Computed values

RbInSe2 (rubidium indium diselenide) (C2/c) by r²SCAN+rVV10 shifted to the HSE06 gap -> long-wavelength index of refraction 2.20, high-frequency dielectric constant ε_∞ 4.83, RI at 589 nm 2.35, long-wavelength refractive-index anisotropy 0.023, 589 nm birefringence 0.058, threshold energy for direct absorption of 1 per micrometer 2.64 eV
WV3Se8 (Cm) by r²SCAN+rVV10 shifted to the HSE06 gap -> long-wavelength index of refraction 3.92, high-frequency dielectric constant ε_∞ 15.4, RI at 589 nm 3.88, long-wavelength refractive-index anisotropy 0.966, 589 nm birefringence 0.698, threshold energy for direct absorption of 1 per micrometer 0.81 eV
H-neodymium orthoborate by r²SCAN shifted to the HSE06 gap -> long-wavelength index of refraction 1.81, high-frequency dielectric constant ε_∞ 3.29, RI at 589 nm 1.83, long-wavelength refractive-index anisotropy 0.105, 589 nm birefringence 0.109, ν_d 57 [experiment: NdBO3 (Pnma): refractive index 1.903 (at 589 nm, greatest principal value)]
C12H14Cl2I4N2Pb (P21/c) by r²SCAN+rVV10 shifted to the HSE06 gap -> long-wavelength index of refraction 1.99, high-frequency dielectric constant ε_∞ 3.98, RI at 589 nm 2.10, long-wavelength refractive-index anisotropy 0.187, 589 nm birefringence 0.197, ν_d 11
Ti9SnO20 (C2/m) by r²SCAN shifted to the HSE06 gap -> long-wavelength index of refraction 2.38, high-frequency dielectric constant ε_∞ 5.65, RI at 589 nm 2.48, long-wavelength refractive-index anisotropy 0.183, 589 nm birefringence 0.198, ν_d 17
C18H14Br4N2O6 (P-1) by r²SCAN+rVV10 shifted to the HSE06 gap -> long-wavelength index of refraction 1.85, high-frequency dielectric constant ε_∞ 3.43, RI at 589 nm 1.91, long-wavelength refractive-index anisotropy 0.385, 589 nm birefringence 0.445, ν_d 18
C12H17ClO3 (P-1) by r²SCAN+rVV10 shifted to the HSE06 gap -> long-wavelength index of refraction 1.63, high-frequency dielectric constant ε_∞ 2.67, RI at 589 nm 1.65, long-wavelength refractive-index anisotropy 0.058, 589 nm birefringence 0.061, ν_d 60
Pb2KP5O15 (Pc) by r²SCAN shifted to the HSE06 gap+SOC -> long-wavelength index of refraction 1.72, high-frequency dielectric constant ε_∞ 2.97, RI at 589 nm 1.75, long-wavelength refractive-index anisotropy 0.013, 589 nm birefringence 0.015, ν_d 43
CoC4O4·4H2O (C2/c) by r²SCAN+U+rVV10 shifted to the HSE06 gap -> long-wavelength index of refraction 1.74, high-frequency dielectric constant ε_∞ 3.03, RI at 589 nm 1.80, long-wavelength refractive-index anisotropy 0.364, 589 nm birefringence 0.432, ν_d 16
Ce2SiO4Te (Pbcm) by r²SCAN+U shifted to the HSE06 gap -> long-wavelength index of refraction 2.25, high-frequency dielectric constant ε_∞ 5.08, RI at 589 nm 2.35, long-wavelength refractive-index anisotropy 0.056, 589 nm birefringence 0.061, ν_d 16
La6Sb4O12Te3 (Fd-3m) by r²SCAN shifted to the HSE06 gap -> long-wavelength index of refraction 2.60, high-frequency dielectric constant ε_∞ 6.78, RI at 589 nm 2.87, threshold energy for direct absorption of 1 per micrometer 1.62 eV, calculated excess of the optical onset over the energy gap 0.50 eV, threshold energy for direct absorption of 10 per micrometer 2.55 eV
Bi2Se2S (Pnma) by r²SCAN shifted to the HSE06 gap+SOC -> long-wavelength index of refraction 4.03, high-frequency dielectric constant ε_∞ 16.3, RI at 589 nm 5.07, long-wavelength refractive-index anisotropy 0.406, 589 nm birefringence 0.262, threshold energy for direct absorption of 1 per micrometer 1.12 eV
CaTlSCl (R3m) by r²SCAN+rVV10 shifted to the HSE06 gap -> long-wavelength index of refraction 2.19, high-frequency dielectric constant ε_∞ 4.78, RI at 589 nm 2.30, long-wavelength refractive-index anisotropy 0.001, 589 nm birefringence 0.011, ν_d 15
CuSe4S2Br2 (P-1) by r²SCAN+rVV10 shifted to the HSE06 gap -> long-wavelength index of refraction 2.79, high-frequency dielectric constant ε_∞ 7.76, RI at 589 nm 2.88, long-wavelength refractive-index anisotropy 0.665, 589 nm birefringence 1.057, threshold energy for direct absorption of 1 per micrometer 1.40 eV
KCaBO3 (P63/mmc) by r²SCAN shifted to the HSE06 gap -> long-wavelength index of refraction 1.63, high-frequency dielectric constant ε_∞ 2.67, RI at 589 nm 1.65, long-wavelength refractive-index anisotropy 0.021, 589 nm birefringence 0.022, ν_d 62
IrSrNaH6 (F-43m) by r²SCAN shifted to the HSE06 gap+SOC -> long-wavelength index of refraction 1.90, high-frequency dielectric constant ε_∞ 3.59, RI at 589 nm 1.94, ν_d 32, threshold energy for direct absorption of 1 per micrometer 5.17 eV, calculated excess of the optical onset over the energy gap 0.74 eV
C4H14Cl2N2O6Zn (C2/c) by r²SCAN+rVV10 shifted to the HSE06 gap -> long-wavelength index of refraction 1.62, high-frequency dielectric constant ε_∞ 2.61, RI at 589 nm 1.63, long-wavelength refractive-index anisotropy 0.120, 589 nm birefringence 0.127, ν_d 57
Mo2Ba3O6N2 (R-3m) by r²SCAN shifted to the HSE06 gap -> long-wavelength index of refraction 2.07, high-frequency dielectric constant ε_∞ 4.28, RI at 589 nm 2.12, long-wavelength refractive-index anisotropy 0.235, 589 nm birefringence 0.269, ν_d 26
BiLiSeS (R3m) by r²SCAN shifted to the HSE06 gap -> long-wavelength index of refraction 3.21, high-frequency dielectric constant ε_∞ 10.3, RI at 589 nm 3.75, long-wavelength refractive-index anisotropy 0.122, 589 nm birefringence 0.232, threshold energy for direct absorption of 1 per micrometer 2.25 eV
BaAl2O4 (P6322) by r²SCAN shifted to the HSE06 gap -> long-wavelength index of refraction 1.66, high-frequency dielectric constant ε_∞ 2.76, RI at 589 nm 1.68, long-wavelength refractive-index anisotropy 0.005, 589 nm birefringence 0.005, ν_d 57 [experiment: BaAl2O4 (P63): refractive index 1.683 (at 589 nm)]
BiBO3 (bismuth orthoborate) (P21/c) by r²SCAN shifted to the HSE06 gap -> long-wavelength index of refraction 2.02, high-frequency dielectric constant ε_∞ 4.10, RI at 589 nm 2.08, long-wavelength refractive-index anisotropy 0.080, 589 nm birefringence 0.086, ν_d 28
TaFrTeO6 (P312) by r²SCAN shifted to the HSE06 gap -> long-wavelength index of refraction 1.80, high-frequency dielectric constant ε_∞ 3.23, RI at 589 nm 1.83, long-wavelength refractive-index anisotropy 0.090, 589 nm birefringence 0.102, ν_d 34
NiMnI4 (R-3m) by r²SCAN+U+rVV10 shifted to the HSE06 gap -> long-wavelength index of refraction 2.27, high-frequency dielectric constant ε_∞ 5.16, RI at 589 nm 2.42, long-wavelength refractive-index anisotropy 0.077, 589 nm birefringence 0.103, threshold energy for direct absorption of 1 per micrometer 2.62 eV
C10H12N2O2 (P21) by r²SCAN+rVV10 shifted to the HSE06 gap -> long-wavelength index of refraction 1.77, high-frequency dielectric constant ε_∞ 3.13, RI at 589 nm 1.83, long-wavelength refractive-index anisotropy 0.275, 589 nm birefringence 0.310, ν_d 14
Ca2Al(OH)6I·2H2O (P1) by r²SCAN+rVV10 shifted to the HSE06 gap -> long-wavelength index of refraction 1.62, high-frequency dielectric constant ε_∞ 2.62, RI at 589 nm 1.64, long-wavelength refractive-index anisotropy 0.033, 589 nm birefringence 0.034, ν_d 43
ZnInF4 (P1) by r²SCAN shifted to the HSE06 gap -> long-wavelength index of refraction 1.76, high-frequency dielectric constant ε_∞ 3.09, RI at 589 nm 1.81, long-wavelength refractive-index anisotropy 0.171, 589 nm birefringence 0.233, ν_d 18
K2OsBr6 (potassium hexabromoosmate(IV)) (C2/m) by r²SCAN+rVV10 shifted to the HSE06 gap -> long-wavelength index of refraction 2.10, high-frequency dielectric constant ε_∞ 4.43, RI at 589 nm 2.36, long-wavelength refractive-index anisotropy 0.113, 589 nm birefringence 0.257, threshold energy for direct absorption of 1 per micrometer 2.52 eV
CsAsPo2 (R-3m) by r²SCAN+rVV10 shifted to the HSE06 gap -> long-wavelength index of refraction 4.51, high-frequency dielectric constant ε_∞ 20.3, RI at 589 nm 4.69, long-wavelength refractive-index anisotropy 1.141, 589 nm birefringence 0.418, threshold energy for direct absorption of 1 per micrometer 0.66 eV
CsEuP4O12 (P21/c) by r²SCAN shifted to the HSE06 gap -> long-wavelength index of refraction 1.60, high-frequency dielectric constant ε_∞ 2.55, RI at 589 nm 1.61, long-wavelength refractive-index anisotropy 0.023, 589 nm birefringence 0.029, ν_d 50
Co3(N2H4)2(N3)6 (P21/c) by r²SCAN shifted to the HSE06 gap -> long-wavelength index of refraction 1.87, high-frequency dielectric constant ε_∞ 3.51, RI at 589 nm 1.92, long-wavelength refractive-index anisotropy 0.348, 589 nm birefringence 0.380, ν_d 23
MgCa5Te6 (C2/m) by r²SCAN+rVV10 shifted to the HSE06 gap -> long-wavelength index of refraction 2.49, high-frequency dielectric constant ε_∞ 6.20, RI at 589 nm 2.69, long-wavelength refractive-index anisotropy 0.001, 589 nm birefringence 0.003, threshold energy for direct absorption of 1 per micrometer 3.04 eV
Sr6Cu3P5 (P42mc) by r²SCAN+rVV10 shifted to the HSE06 gap -> long-wavelength index of refraction 2.64, high-frequency dielectric constant ε_∞ 6.95, RI at 589 nm 3.49, long-wavelength refractive-index anisotropy 0.049, 589 nm birefringence 0.242, threshold energy for direct absorption of 1 per micrometer 1.96 eV